| Crystal | Functional | Result |
|---|---|---|
| Hg0.0625Mg0.9375S0.6875Se0.25Te0.0625/InP on InP(110) | HSE06 + spin-orbit coupling | VBM of Hg₀.₀₆₂₅Mg₀.₉₃₇₅S₀.₆₈₇₅Se₀.₂₅Te₀.₀₆₂₅ relative to InP -1.07 eV; calculated bandgap of Hg₀.₀₆₂₅Mg₀.₉₃₇₅S₀.₆₈₇₅Se₀.₂₅Te₀.₀₆₂₅ 2.88 eV; calculated bandgap of InP 1.38 eV |
| YScO₃(100)/BaF₂(110) junction | r2SCAN+rVV10 | work of separation (WoS) 0.954 J m⁻²; d_min (film–substrate) 2.17 angstrom; interfacial dipole 2.02 eV |
| AgLaOS(001)/SnO₂(110) heterointerface | r2SCAN+rVV10 with HSE06 band edges | VBM of AgLaOS relative to SnO₂ 2.83 eV; CBM of AgLaOS relative to SnO₂ 2.37 eV |
| ZrGe₂/Cd₂SeTe(001) | DFT-r2SCAN | interfacial energy σ 0.195 J m⁻² |